Simulation summary

hexagonal NaAgLiSb (P63mc) (+1% biaxial strain in the (0001) plane) was studied in PBEsol0, where its cell volume per atom equals 21.6 Å³ per atom.